First-principles data

Formula  Symmetry  System  Functional  DOS within ~0.4 eV of EF [states/eV per atom]
triclinic Ag7In3  P-1, no. 2  V_{Ag}× (site 1 of 4), 30-atom host supercell  DFT (PBEsol)  0.294